reconstructed fluorinated rutile TiO₂(110) surface with terminal and bridging F, after adsorption of 7.0 HF/nm², in-plane supercell area: 1.15 nm2 | r²SCAN+rVV10 (remark: a rebuilt layer, which a real surface needn't reach; from a provisional projection; sensitive to the slab's thickness) | mean ICOHP per F–Ti bond, added F with 1 Ti neighbours: -5.95 eV | mean ICOBI per F–Ti bond, added F with 1 Ti neighbours: 0.89
initially bare TiN(100), after replacing 1.4 N per nm² by 3 F each, 0.71 nm² cell | r²SCAN+rVV10 (remark: from a provisional projection) | mean ICOHP per F–Ti bond, added F with 1 Ti neighbours: -5.69 eV | mean ICOBI per F–Ti bond, added F with 1 Ti neighbours: 0.77